Computed values

| formula | space group | theory | electronic part of the relative permittivity at the r²SCAN level |
|---|---|---|---|
| GST-124 (GeSb₂Te₄) | R3m | r2SCAN | 49.43 |